1. lithium silver iodide (Li$_3$AgI$_4$) in Pc: HLE16 calculated electronic band gap 4.8 eV